DFT results

According to CCSD(T)//ωB97X-D3(BJ), dissociative electron capture by gaseous WOCl to give WO + Cl⁻ (remark: not checked against measurements; some of this molecule's thresholds have a large triples correction; a ground state's spin is unsure) has a thermochemical threshold Eth(0 K) of 0.84 eV.
At the ωB97M-V//ωB97X-D3(BJ) level, the gas-phase dissociative ionization e⁻ + B(SH)3 → B(SH)2⁺ + SH + 2 e⁻ (remark: not checked against measurements) shows a thermochemical threshold Eth(0 K) of 11.16 eV.
At the ωB97M-V//ωB97X-D3(BJ) level, the gas-phase EI fragmentation pathway BHBr₂ + e⁻ → BHBr + Br⁺ + 2e⁻ (remark: not checked against measurements) shows a thermochemical threshold Eth(0 K) of 16.11 eV.
At the r2SCAN-D4//ωB97X-D3(BJ) level, the gas-phase EI fragmentation pathway RuBr(CO)₄ + e⁻ → Ru(CO)₄ + Br⁺ + 2e⁻ (remark: not checked against measurements) shows a thermochemical threshold Eth(0 K) of 14.28 eV.
According to PBE0-D3(BJ)//ωB97X-D3(BJ), electron-attachment-induced CF₃ loss from gas-phase Si(CF₃)₃ giving Si(CF₃)₂⁻ (remark: not checked against measurements) has a thermochemical threshold Eth(0 K) of -0.09 eV.
At the r2SCAN-D4//ωB97X-D3(BJ) level, the gas-phase dissociative ionization e⁻ + ZnH(NEtMe) → Zn(NEtMe)⁺ + H + 2 e⁻ (remark: not checked against measurements) shows a thermochemical threshold Eth(0 K) of 10.49 eV.
At the PBE0-D3(BJ)//ωB97X-D3(BJ) level, the electron-induced heterolytic cleavage AsO₂F → AsOF⁺ + O⁻ in the gas phase (remark: not checked against measurements) shows a thermochemical threshold Eth(0 K) of 12.42 eV.
According to CCSD(T)//ωB97X-D3(BJ), dissociative electron capture by gaseous IrOCl to give IrO + Cl⁻ (remark: not checked against measurements; some of this molecule's thresholds have a large triples correction; spin-contaminated; a ground state's spin is unsure) has a thermochemical threshold Eth(0 K) of 0.80 eV.
At the ωB97M-V//ωB97X-D3(BJ) level, the gas-phase ion-pair formation e⁻ + Si(NHSiMe3) → Si⁻ + NHSiMe3⁺ (rearranged) + e⁻ (remark: not checked against measurements) shows a thermochemical threshold Eth(0 K) of 8.94 eV.
According to B2GP-PLYP-D3(BJ)//ωB97X-D3(BJ), the gas-phase ion-pair formation e⁻ + Si(OH)(OtBu)3 → Si(OtBu)3⁺ + OH⁻ + e⁻ (remark: not checked against measurements) has a thermochemical threshold Eth(0 K) of 9.37 eV.
According to B2GP-PLYP-D3(BJ)//ωB97X-D3(BJ), the gas-phase ion-pair formation e⁻ + tBuCl → CH3CCl(CH2)CH3⁺ (rearranged) + H⁻ + e⁻ (parent molecule: tert-butyl chloride) (remark: not checked against measurements) has a thermochemical threshold Eth(0 K) of 10.69 eV.
According to CCSD(T)//ωB97X-D3(BJ), the gas-phase dissociative electron attachment e⁻ + Hdmae → dmae⁻ + H (parent molecule: 2-dimethylaminoethanol, dmae: 2-dimethylaminoethoxyl radical) (remark: not checked against measurements) has a thermochemical threshold Eth(0 K) of 2.66 eV.